When L12 TaCo3 (space group Pm-3m) is calculated with DFT-r2SCAN, the modulus of rigidity is 91 GPa and the Young's modulus E is 244 GPa.
When rhombohedral ZnAlAsS (space group R3m) is calculated with DFT-r2SCAN, the modulus of rigidity is 40 GPa and the Young's modulus E is 102 GPa.
We ran r²SCAN+U on orthorhombic Ba$_6$Mg$_2$CrTaMo$_2$O$_{18}$ (space group Immm) and found that its modulus of rigidity is 88 GPa and its Young's modulus E is 220 GPa.
When monoclinic Ba$_5$Sn$_2$O$_9$ (space group C2) is calculated with DFT-r2SCAN, the modulus of rigidity is 47 GPa and the Young's modulus E is 123 GPa.